Calculated properties

| compound | theory | remark | thermochemical threshold Eth(0 K) [eV] |
|---|---|---|---|
| the gas-phase dissociative electron attachment e⁻ + RuCl2Br2 → RuClBr2⁻ + Cl | B2GP-PLYP-D3(BJ)//ωB97X-D3(BJ) | not checked against measurements | -0.91 |